DFT results

crystal; space group; functional; atomic volume [Å^3/atom]
Sc4CSeS; Imma, No. 74; MACE-MPA-0 (machine-learned potential); 20
Hf2ZrTi3Sn3; Amm2, No. 38; MACE-MPA-0 (machine-learned potential); 21
Sn2SSe3; R-3m; r2SCAN+D3(BJ); 26
MgSnO2; Pmm2, No. 25; SCAN+rVV10; 17
V5CrC4; Cm, No. 8; PET-OMat-S (machine-learned potential); 10
Ca4Cd3Ag; Im-3m; PBEsol; 26
Hg2PoTe; P4/mmm; HSE06; 29
SrIrSi; P2_13, No. 198; r2SCAN; 23